compound  symmetry  case  theory  remark  formation energy [eV per atom]  lab value
Ni2GeSi  P2_1/m, monoclinic  -  PW91  doubtful: it includes the strain energy of another functional's geometry  -0.36  -
Pb3SeTe2  I4/mmm, tetragonal  -  PBEsol  -  -0.40  -
Zr4Hf4SiCN6  P2/m, monoclinic  -  r2SCAN  doubtful: it includes the strain energy of another functional's geometry  -1.58  -
Al3GaPSbAs2  Pm, monoclinic  -  r2SCAN+rVV10  doubtful: it includes the strain energy of another functional's geometry  -0.45  -
Nb4GaSe8  F-43m, cubic  -  LDA  doubtful: it includes the strain energy of another functional's geometry  -0.86  -
PtSnS4  P2/m, monoclinic  two-dimensional structure, 1 layer  MACE-MPA-0+D3(BJ) (machine-learned potential)  -  -0.38  -
AgNa3C2O6  P-6m2, hexagonal  -  PBEsol+D3  -  -1.57  -
Nb2Pb4AlScO12  Amm2, orthorhombic  -  PBE  -  -2.20  -
In2Sc3N5  C2/m, monoclinic  -  PET-MAD-S 1.6 (machine-learned potential)  -  -1.30  -
GaAl2Au3Te6  Cm, monoclinic  -  PBEsol  -  -0.16  -
Li2IrReO6  R-3  -  LDA  doubtful: it includes the strain energy of another functional's geometry  -1.89  -
Co4SiGe3  R3  -  r2SCAN  -  -0.13  -
hexagonal Y2O2S  P-3m1, trigonal  -  vdW-DF-cx  doubtful: it includes the strain energy of another functional's geometry  -3.51  -
ZrO2  Pca21  -  RPBE  doubtful: it includes the strain energy of another functional's geometry  -3.21  ZrO2 (baddeleyite, P21/c): formation enthalpy -1100.6 kJ/mol
ZrHf2CN2  Pm, monoclinic  -  PBE  doubtful: it includes the strain energy of another functional's geometry  -1.52  -
Pt4GeSi3  P2_1/m, monoclinic  -  PBE  doubtful: it includes the strain energy of another functional's geometry  -0.59  -